DFT (r2SCAN) run on osmium sesquisilicide [#60] finished: density = 11.01 g cm⁻³, cohesion energy = 6.46 eV per atom; vs lab value: density = 11.15 g/cm³ (orthorhombic Ru2Ge3 type, X-ray density)